DFT-r2SCAN gives La5Ge5Si2 (C2/m) a volume of 25.1 Å³ per atom.

r2SCAN+rVV10 gives barium palladium antimonide (Ba3Pd2Sb3) (Cmcm) a volume of 31.5 Å³ per atom.